{"compound": "CuSiO3", "space_group": "Pmn21", "system": "at 2 GPa", "method": "r²SCAN+D4", "DOS near EF (about ±0.2 eV) [states/eV per atom]": 0.294}